Simulation summary

Compound	Symmetry	System	Theory	Remark	Result
Pb2ZrSnO6	Pmm2	-	HSE06@PBE	-	calculated smallest direct gap 3.688 eV
HfSnS3Se	Cm, monoclinic	+2% biaxial strain in the (001) plane	PBE+D3(BJ)	doubtful	density of states within about 0.2 eV of the Fermi level 0.088 states/eV per atom
Bi3SbTe6	R-3m	-	PBE+D3(BJ)	without LO-TO splitting	top optical phonon 150 cm-1
Cu3CTe	Pmmm	-	PBE	-	energy of formation 0.53 eV/atom
PrCo4B4	P42/n	-	PBE	-	energy of formation -0.45 eV/atom
CoCuGeSi	Pm	+1.6% uniaxial strain along [010]	PBEsol	-	longest distance from Ge to its first shell of neighbours 2.775 Å; mean transverse strain -0.627 %
Ga3SbAs2	P3m1, trigonal	-	PBE	without LO-TO splitting	top optical phonon 251 cm-1
Cu2InGaO4	Pmma	-	PBE	-	longest distance from Cu to its first shell of neighbours 1.865 Å